DFT results

trigonal Li2UI6 (#163)
functional: r2SCAN+rVV10
average volume of lithium atoms by Bader partitioning: 4.2 Å³
average volume of uranium atoms by Bader partitioning: 21.6 Å³
average volume of iodine atoms by Bader partitioning: 49.1 Å³

triclinic Mg7Ir2Au2 (#2)
functional: r2SCAN
density of states at the Fermi energy including spin-orbit interaction: 0.37 per eV per atom

rhombohedral Zr2V3Fe (#166)
functional: r2SCAN
unscreened Drude plasma energy: 3.51 eV
unscreened plasma energy (minimum over polarisation directions): 3.41 eV
lowest bulk plasmon energy: 9.55 eV
LSPR quality factor −ε′/ε″ (λ = 633 nm): 0.18
solar-weighted absorptance of an optically thick sample: 37 %
light transmittance τv of a 10 nm layer: 16 %

monoclinic BiHgO2Br (#11)
functional: r2SCAN+rVV10
b-axis hole effective mass: 1.4 m_0
valence-band hole effective mass at an angle of 13° to a: 1.8 m_0
hole effective mass at 13° from the normal to the ab plane: 6.0 m_0

NbCuZn (I4mm)
functional: r2SCAN
average volume of niobium atoms by Bader partitioning: 15.6 Å³
average volume of copper atoms by Bader partitioning: 13.8 Å³
average volume of zinc atoms by Bader partitioning: 13.7 Å³

Mn3NiIr4 (Pmmm)
functional: r2SCAN + SOC
MAE per unit volume: 5.29 MJ/m³
magnetocrystalline anisotropy energy: 0.88 meV per magnetic atom
magnetocrystalline anisotropy field μ₀H_A: 33 T
κ (magnetic hardness): 6.34
upper limit of the energy product: 33 kJ/m³
net spin magnetization: 0.41 T

rhombohedral LaRh2IrGa4 (#166)
functional: r2SCAN
formation energy from the elements: -0.7 eV per atom

Sr2Au4InGe3 (P-4m2)
functional: r2SCAN
bulk elastic modulus: 77 GPa

monoclinic Cs6ZnFeO5 (#8)
functional: r2SCAN+U+rVV10 shifted to the HSE06 gap
refractive index in the long-wavelength limit: 1.90
optical permittivity ε_opt: 3.62
n at 589 nm: 1.98
Δn (long-wavelength limit): 0.018
589 nm birefringence: 0.024
photon energy hν at the 1 per micron onset of direct absorption: 2.83 eV

tetragonal La2Ir4AgGe3 (#115)
functional: r2SCAN
rigidity modulus: 46.4 GPa
tensile modulus: 127 GPa
ν: 0.36
ρ_calc: 12 g/cc
bulk modulus: 155 GPa
universal anisotropy factor AU: 0.06

monoclinic C7H4Cl2O (#14)
functional: r2SCAN+rVV10
computed minimum direct band gap: 2.95 eV

LiBaLaCl6 (P-31c)
functional: r2SCAN+rVV10
formation energy from the elements: -2.7 eV per atom

orthorhombic KYbMo2O8 (#60)
functional: r2SCAN
main component Vzz of the EFG tensor at K: 1.47 ×10²¹ V/m²
potassium electric field gradient (EFG) asymmetry parameter: 0.29
unsigned quadrupole coupling constant (QCC) of K: 2.14 MHz
maximum potassium nuclear quadrupole resonance (NQR) frequency: 1.09 MHz
main component Vzz of the EFG tensor at Mo: -8.81 ×10²¹ V/m²
molybdenum electric field gradient (EFG) asymmetry parameter: 0.40

orthorhombic K2Mn(SO4)F3 (#60)
functional: r2SCAN+U
VB1–VB2 splitting in the spin channel of the VBM: 0.00 eV

hexagonal LaCo2Si (#194)
functional: r2SCAN
colour parameter L*: 78
a* coordinate in CIELAB color space: 3
CIELAB yellow-blue coordinate b*: 6
CIELAB chroma: 7

monoclinic KTl2ReCl8 (#10)
functional: r2SCAN+rVV10
density of states at the Fermi energy including spin-orbit interaction: 0.18 per eV per atom

triclinic AgGa5Al2 (#1)
functional: r2SCAN
remark: metallic, and in good metals electrons carry most of the heat
ratio of bulk modulus to shear modulus: 3.14
speed of sound (longitudinal): 4.06 km/s
transverse elastic wave velocity vt: 1.92 km/s
Debye sound velocity vD: 2.16 km/s
ΘD: 247 K
minimum lattice thermal conductivity: 0.65 W/m-K

hexagonal Zr5Bi3S (#193)
functional: r2SCAN
average volume of zirconium atoms by Bader partitioning: 17.1 Å³
average volume of bismuth atoms by Bader partitioning: 31.3 Å³
average volume of sulfur atoms by Bader partitioning: 20.0 Å³

tetragonal BaRhSn3 (#107)
functional: r2SCAN
rigidity modulus: 31.5 GPa
tensile modulus: 82.0 GPa
ν: 0.30
ρ_calc: 7.45 g/cc
bulk modulus: 68.4 GPa
universal anisotropy factor AU: 0.04

orthorhombic GeTe2 (#43)
functional: r2SCAN+rVV10
band gap pressure coefficient: -47.7 meV/GPa
computed band-gap deformation potential dE_g/d ln V: 0.84 eV
computed rate of change of the minimum vertical gap with the natural logarithm of volume: 1.50 eV
bulk modulus: 17.7 GPa

trigonal BaMg2P2 (#164)
functional: r2SCAN+rVV10
ratio of bulk modulus to shear modulus: 1.35
speed of sound (longitudinal): 5.81 km/s
transverse elastic wave velocity vt: 3.55 km/s
Debye sound velocity vD: 3.92 km/s
ΘD: 399 K
minimum lattice thermal conductivity: 0.84 W/m-K

monoclinic I2Cl (#5)
functional: r2SCAN+rVV10
energy above the ground-state hull: 22 meV per atom
E_coh per atom: 1.56 eV per atom
ρ_calc: 4.29 g/cc
spin-orbit-corrected formation energy per atom: -0.160 eV per atom

tetragonal CaLaMg2Co (#123)
functional: r2SCAN
electronic DOS at the Fermi energy: 0.54 per eV per atom

ZrPd2Cd (Fm-3m)
functional: r2SCAN
Zr 4d electron count per atom (filled states): 3.0
barycentre of the filled part of the Zr 4d band referenced to the Fermi energy: -2.58 eV
Pd 4d electron count per atom (filled states): 9.3
barycentre of the filled part of the Pd 4d band referenced to the Fermi energy: -3.42 eV
Cd 4d electron count per atom (filled states): 9.9
barycentre of the filled part of the Cd 4d band referenced to the Fermi energy: -8.99 eV